Calculated properties

| Formula | Case | Method | Remark | Result |
|---|---|---|---|---|
| Sn substituting for Al at the (112)[1-10] symmetric tilt grain boundary in θ-CuAl2 | one solute atom per 0.83 nm² | RPBE | not checked against measurements; the fracture surfaces are metastable | effect of solute on work of separation, per solute atom, Rice-Wang (positive = cohesion-enhancing, negative = embrittling), ground-state solute site on either fracture surface -1.12 eV |
| As replacing Si at the NiSi2(111)/TiN(111) coincidence interface (Si-terminated NiSi2, Ti-terminated TiN) | one solute atom per 0.88 nm², matched at 7:12 surface cells, rotated by 10.9°, TiN strained by -2.8% and -2.8% | PBEsol | the same calculation in r2SCAN missed its lab check; an idealized interface, with no sites tried inside the TiN; the conductor would break within itself first | Rice-Wang change in work of separation per solute atom, solute on the TiN fracture surface (negative if embrittling) -1.39 eV |
| hydrogen at the Σ5 (210)[001] symmetric tilt grain boundary in fcc silver | one solute atom per 0.75 nm² | PBEsol | only its sign in r2SCAN was checked against measurements | effect of solute on work of separation, per solute atom, Rice-Wang (positive = cohesion-enhancing, negative = embrittling), ground-state solute site on either fracture surface -0.38 eV |
| Hf-doped Σ3 (112)[1-10] symmetric tilt grain boundary of fcc Rh | one solute atom per 0.71 nm² | PBEsol | only its sign in r2SCAN was checked against measurements | effect of solute on work of separation, per solute atom, Rice-Wang (positive = cohesion-enhancing, negative = embrittling), ground-state solute site on either fracture surface -0.13 eV |
| Ru replacing Cu at the coincident-site interface formed by Al-terminated θ-CuAl2(001) and O-terminated α-quartz SiO2(0001) | one solute atom per 1.08 nm², matched at 3:5 surface cells, rotated by 15°, SiO2 strained by 3.5% and -0.4% | r²SCAN | this method missed its lab check; an idealized interface, with no sites tried inside the SiO2; the partner has distorted; the conductor would break within itself first; the fracture surfaces are metastable; the bare oxygen-rich face may have a lower form | Rice-Wang change in work of separation per solute atom, solute on the CuAl2 fracture surface (negative if embrittling) 0.36 eV; change in work of separation per unit area, solute on the CuAl2 fracture surface 0.05 J/m² |
| Ge-doped Σ3 (112)[1-10] symmetric tilt grain boundary of fcc Ir | one solute atom per 0.72 nm² | RPBE | only its sign in r2SCAN was checked against measurements | Rice-Wang strengthening energy per solute atom (positive = strengthening, negative = embrittling), solute left at its as-cleaved site -1.54 eV |
| P on the Si site at the tetragonal MoSi2(110)‖β-Si3N4(0001) coincidence interface | one solute atom per 0.53 nm², matched at 3:1 surface cells, rotated by 29.9°, Si3N4 strained by 3.1% and 2.8% | RPBE | the same calculation in r2SCAN missed its lab check; an idealized interface, with no sites tried inside the Si3N4; the fracture surfaces are metastable | Rice-Wang change in work of separation per solute atom, solute on the MoSi2 fracture surface (negative if embrittling) 0.22 eV |
| F at the Σ5 (210)[001] symmetric tilt grain boundary in bcc W | one solute atom per 0.90 nm² | RPBE | only its sign in r2SCAN was checked against measurements | effect of solute on work of separation, per solute atom, Rice-Wang (positive = cohesion-enhancing, negative = embrittling), ground-state solute site on either fracture surface -4.05 eV |
| substitutional W on Al sites at the Al3Sc(111)/TaN(0001) interface (WC-type TaN, Ta-terminated) | one solute atom per 0.87 nm², matched at 1:4 surface cells, rotated by 0°, TaN strained by -1.6% and -1.6% | r²SCAN | this method missed its lab check; an idealized interface, with no sites tried inside the TaN; the host has moments that may be an artifact; the conductor would break within itself first | Rice-Wang change in work of separation per solute atom, solute on the TaN fracture surface (negative if embrittling) 1.71 eV; change in work of separation per unit area, solute on the TaN fracture surface 0.32 J/m² |
| Ti substituting for Co at the coincidence interface of Si-terminated CoSi2(111) with two sheets of graphene | one solute atom per 1.10 nm², matched at 3:7 surface cells, rotated by 10.9°, graphene strained by 0.1% and 0.1% | r2SCAN+rVV10 | the same calculation in r2SCAN missed its lab check; an idealized interface, with no sites tried inside the graphene; a lower, rearranged form isn't counted | Rice-Wang change in work of separation per solute atom, solute on the CoSi2 fracture surface (negative if embrittling) -0.04 eV; change in work of separation per unit area, solute on the CoSi2 fracture surface -0.01 J/m² |
| Pt in fcc Cu at the Σ = 11 symmetric tilt boundary, GB plane (113), rotation axis [1-10] | one solute atom per 0.85 nm² | PBEsol | only its sign in r2SCAN was checked against measurements | Rice-Wang strengthening energy per solute atom (positive = strengthening, negative = embrittling), solute left at its as-cleaved site 0.38 eV |
| Cu-for-Si substitution at the Σ5 (210)[001] STGB of fluorite NiSi2 | one solute atom per 1.30 nm² | r²SCAN | not checked against measurements; the fracture surfaces are metastable; a lower, rearranged form isn't counted; the cut leaves faces that lie above the crystal's plain ones | effect of solute on work of separation, per solute atom, Rice-Wang (positive = cohesion-enhancing, negative = embrittling), ground-state solute site on either fracture surface 0.59 eV; change in ideal work of separation per area, solute in its most stable free-surface site on either side 0.07 J/m²; E(solute at its most stable site on either fracture surface) − E(solute substituted in bulk NiSi2) 0.66 eV |
| Ar at the Mo(001)/TiN(001) coincidence interface | one solute atom per 0.79 nm², matched at 8:9 surface cells, rotated by 45°, TiN strained by -0.7% and -0.7% | PBEsol | the same calculation in r2SCAN missed its lab check; an idealized interface, with no sites tried inside the TiN; a lower, rearranged form isn't counted | Rice-Wang change in work of separation per solute atom, solute on the TiN fracture surface (negative if embrittling) -4.58 eV |
| interfacial Mn at coincident Ru(0001)/w-AlN(000-1) (N-terminated) | one solute atom per 0.76 nm², matched at 4:3 surface cells, rotated by 30°, AlN strained by 0.5% and 0.5% | RPBE | the same calculation in r2SCAN missed its lab check; an idealized interface, with no sites tried inside the AlN | solute-induced change in the work of separation per solute atom in the Rice-Wang model, solute on the Ru side after fracture (negative = embrittling) 0.11 eV |
| Pd segregated at the Σ7 (21-30)[0001] symmetric tilt grain boundary in hcp Ru | one solute atom per 0.61 nm² | PBEsol | only its sign in r2SCAN was checked against measurements; the host has moments that may be an artifact | Rice-Wang strengthening energy per solute atom (positive = strengthening, negative = embrittling), solute left at its as-cleaved site -0.26 eV |
| interstitial Cu at the Σ13 (510)[001] symmetric tilt grain boundary in rock-salt TiN | one solute atom per 0.91 nm² | PBEsol | not checked against measurements | effect of solute on work of separation, per solute atom, Rice-Wang (positive = cohesion-enhancing, negative = embrittling), ground-state solute site on either fracture surface 0.55 eV |
| Mg at the Σ5 (210)[001] symmetric tilt grain boundary in fcc Al | one solute atom per 0.89 nm² | PBEsol | only its sign in r2SCAN was checked against measurements | effect of solute on work of separation, per solute atom, Rice-Wang (positive = cohesion-enhancing, negative = embrittling), ground-state solute site on either fracture surface -0.06 eV |
| Ni-for-Si substitution at the (131) twin interface in TiSi2 with the C54 structure | one solute atom per 0.73 nm², with a the shortest axis and c the longest | RPBE | not checked against measurements | effect of solute on work of separation, per solute atom, Rice-Wang (positive = cohesion-enhancing, negative = embrittling), ground-state solute site on either fracture surface 0.26 eV |
| Ti substituting for Mo at the coincidence interface of tetragonal MoSi2(110) with Ta-terminated WC-type TaN(0001) | one solute atom per 0.71 nm², matched at 4:9 surface cells, rotated by 0.1°, TaN strained by 2.8% and 2.5% | PBEsol | the same calculation in r2SCAN missed its lab check; an idealized interface, with no sites tried inside the TaN; the conductor would break within itself first | Rice-Wang change in work of separation per solute atom, solute on the MoSi2 fracture surface (negative if embrittling) -0.40 eV |
| Mg at the bcc Mo Σ19 (116)[1-10] symmetric tilt boundary | one solute atom per 0.61 nm² | RPBE | only its sign in r2SCAN was checked against measurements | effect of solute on work of separation, per solute atom, Rice-Wang (positive = cohesion-enhancing, negative = embrittling), ground-state solute site on either fracture surface -1.15 eV |
| interstitial B at the coincidence interface of tetragonal MoSi2(110) with bcc Ta(110) | one solute atom per 1.06 nm², matched at 3:7 surface cells, rotated by 24.7°, Ta strained by 1.4% and -3.1% | RPBE | the same calculation in r2SCAN missed its lab check; an idealized interface, with no sites tried inside the Ta; the conductor would break within itself first | Rice-Wang change in work of separation per solute atom, solute on the MoSi2 fracture surface (negative if embrittling) 0.59 eV |
| Sb substituting for Si at the tetragonal MoSi2(110)/N-terminated TiN(111) coincidence interface | one solute atom per 0.71 nm², matched at 4:9 surface cells, rotated by 0.1°, TiN strained by 0.9% and 0.6% | PBEsol | the same calculation in r2SCAN missed its lab check; an idealized interface, with no sites tried inside the TiN; the fracture surfaces are metastable | Rice-Wang change in work of separation per solute atom, solute on the MoSi2 fracture surface (negative if embrittling) -1.36 eV |
| Σ5 (310)[001] symmetric tilt coincidence-site-lattice boundary in CsCl-type RhAl with Sn occupying the Al site | one solute atom per 0.84 nm² | RPBE | not checked against measurements | effect of solute on work of separation, per solute atom, Rice-Wang (positive = cohesion-enhancing, negative = embrittling), ground-state solute site on either fracture surface -0.82 eV |
| Ti_Al at the Al3Sc(111)//Ru(0001) CSL interface | one solute atom per 0.87 nm², matched at 3:13 surface cells, rotated by 16.1°, Ru strained by 2.7% and 2.7% | r²SCAN | this method missed its lab check; an idealized interface, with no sites tried inside the Ru; the conductor would break within itself first | solute-induced change in the work of separation per solute atom in the Rice-Wang model, solute on the Ru side after fracture (negative = embrittling) 0.14 eV; change in work of separation per unit area (solute on the Ru fracture surface) 0.03 J/m² |